DFT results

r2SCAN+rVV10 run on disordered RuO₂ on Ru(0001) with an OH density of 3.8 nm⁻² (ruthenium native-oxide model), tetrakis(ethylmethylamido)hafnium adsorbed, 1.57 nm² cell (remark: a lower, reacted state exists; includes a change of the surface's moments; includes a rearrangement of the surface; one patch of a glass that a learned potential made) finished: nearest-neighbour distance from the molecule's Hf to surface O = 2.17 Å, nearest-neighbour distance from the molecule's N to surface Ru = 2.02 Å, largest Hf-N bond stretch on adsorption = 18 %, sum of the Bader net atomic charges over the adsorbed molecule = 0.94 e